Crystal, Space group, Method, Remark, Result
NaAgO2, C2/c, DFT-r2SCAN, the crystal is unstable, energy to give off O2 0.54 eV per molecule
TaMn₂NiO₆, "P1, #1", DFT-r2SCAN, -, volume 10.8 Å³ per atom
Tl3FeCl5, I422, a study of an altermagnet's splitting in HSE06 (with r2SCAN+U+rVV10's k-mesh correction), -, mean altermagnetic splitting in HSE06 0.008 eV
CrVF6, R-3, DFT-r2SCAN, -, net moment 0.62 μB per atom